Calculated properties

With BLYP, we obtain for ZrWN$_{2}$ (space group P$\bar{6}$m2) a near-Fermi-level density of states (DOS, window half-width ≈ 0.2 eV) of 0.394 states/eV per atom and an avg. Fermi velocity v$_{F}$ of 5.883 10⁵ m/s.

Calculations on the (110) tetragonal silver indium selenide surface (6.6 Å thin film) with r²SCAN yield a surface energy of 0.35 J/m^2.

Calculations on BaTaO$_{3}$ (space group Pm$\bar{3}$m) with SevenNet-0 (machine-learned potential) yield a volume of 14.2 Å3/atom.

With DFT-LDA, we obtain for In substituting for Mg (next to 1 S and 3 Se) in Mg2Cd4S5Se (space group P3m1) (1 in 6) (remark: doubtful: it includes the strain energy of another functional's geometry) a substitution energy of 2.60 eV.

With r2SCAN+rVV10, we obtain for Fe$_{2}$CoPt$_{2}$Ni$_{3}$ (space group C2/m) a near-Fermi-level density of states (DOS, window half-width ≈ 0.4 eV) of 0.542 states/eV per atom, a spin polarization around the Fermi energy of -49.64 % and a largest on-site spin moment of 3.304 μB.

Calculations on a freestanding sheet of PbS (lead sulfide) with HSE06@PBE yield an ionization energy of 4.79 eV.

Calculations on a (001)-oriented film of NaCl (sodium chloride) (roughly 14 angstroms thick) with GGA-PBEsol yield a lattice parameter along the a axis of 3.967 Å, an average nearest-neighbor distance of 2.782 Å and a z$_{max}$ − z$_{min}$ of the atomic positions of 11.28 Å.

With HSE06@PBE, we obtain for CaSO$_{4}$ (calcium sulfate) (space group F$\bar{4}$3m) a theoretical bandgap energy of 6.64 eV.

Calculations on the (110) PdFe$_{3}$ surface (space group Fm$\bar{3}$m) (8.3 Å thin film) with SevenNet-l3i5 (machine-learned potential) yield a surface energy of 1.80 J/m^2.

With GGA-PBEsol, we obtain for a chlorine-for-carbon substitution in zirconium carbosulfide MAX phase (1 out of 8) a substitution energy of 2.16 eV.

With GGA-PBEsol, we obtain for HfWO$_{5}$ (space group Pmc2$_{1}$) a relative permittivity ε$_{r}$ (electronic contribution, averaged over directions) of 3.811 and a static refractive index n(0) averaged over directions of 1.952.

With PBE+D3(BJ), we obtain for phosphorus on a lattice site in t-selenium (11.1% P doping) a lattice parameter along the a axis of 4.046 Å, a lattice parameter c of 5.025 Å, a ⟨d$_{NN}$⟩ (dopant site, 2-fold coordination) of 2.305 Å and a per-atom volume change ΔV/V$_{0}$ of -4.675 %.